formula  system  functional  remark  reaction energy for desorption [eV]
stepped 4H-SiC(000-1) surface with bilayer steps, H-terminated except at the reaction site  reaction SiH3* → SiH3(g) (desorption of a radical) at a surface Si atom at a step's edge, a neighbouring Si bears H, 2.62 nm² cell  HSE06-D3(BJ)//r²SCAN+rVV10  not checked against measurements  3.35